First-principles data

Si, Sn_Si-C_i, charge -1, spin 1/2, about Cs symmetry, nucleus: Si with 4 Si at 2.33 to 2.36 Å, 3.72 Å from the atom with the most spin, mean of 2 alike / r2SCAN on HSE06 geometries (remark: probably depends on the cell's size; the isotropic part lacks core polarization) / isotropic ²⁹Si hyperfine coupling a -20.6 MHz / axial ²⁹Si hyperfine coupling b (A∥ = a + 2b) -2.68 MHz